formula & space group & method & calculated excess of the least direct gap over the band gap by G0W0, before the exciton [eV] \\
\hline
IO₃Rb & R3m & G₀W₀@r2SCAN & 0.00 \\